DFT results

According to MACE-MPA-0 (machine-learned potential), La2PdZnAs2O2 (space group P-4m2) has a formation enthalpy of -1.9 eV per atom.
According to GGA-PBEsol, Mg2Hg2BeZn3S8 (space group Pm) has a formation enthalpy of -0.8 eV per atom.
According to MS2, BeHg3Te4 (space group P-4m2) (remark: doubtful: it includes the strain energy of another functional's geometry) has a formation enthalpy of -0.2 eV per atom.
According to HSE, NiAu2Sn4 (space group R-3m) (remark: doubtful: it includes the strain energy of another functional's geometry) has a formation enthalpy of -0.1 eV per atom.
According to r²SCAN+rVV10, MgNiGe2 (space group Cmcm) has a formation enthalpy of -0.2 eV per atom.
According to r²SCAN, MnFeIr2Co2In2 (space group I222) has a formation enthalpy of -0.1 eV per atom.
According to r²SCAN, Sc3Ni2Al (space group P4/mmm) has a formation enthalpy of -0.5 eV per atom.
At the WC level, Zr2CrMnFe2 (space group Cmcm) (remark: doubtful: it includes the strain energy of another functional's geometry) shows a formation enthalpy of -0.2 eV per atom.
At the PET-OMat-S (machine-learned potential) level, La5Ga2Sn (space group I4/mcm) shows a formation enthalpy of -0.6 eV per atom.
According to optB88-vdW, TaW4Mo4 (space group I4/mmm) (remark: doubtful: it includes the strain energy of another functional's geometry) has a formation enthalpy of -0.1 eV per atom.
At the r²SCAN level, MgCd3STe3 (space group P3m1) shows a formation enthalpy of -0.8 eV per atom.
At the PET-MAD-S 1.6 (machine-learned potential) level, Au2CdGeS4 (space group Pmn2_1) shows a formation enthalpy of -0.3 eV per atom.
According to r²SCAN, CdSnMg2O4 (space group Pmm2) (remark: doubtful: it includes the strain energy of another functional's geometry) has a formation enthalpy of -1.8 eV per atom.
At the GGA-PBEsol level, SrCa4MgO6 (space group C2/m) shows a formation enthalpy of -2.9 eV per atom.
At the GGA-PBEsol level, B4P3As (space group I-42m) shows a formation enthalpy of -0.3 eV per atom.
At the GGA-PBEsol level, Hf4Ir3Au (space group Pm) shows a formation enthalpy of -0.8 eV per atom.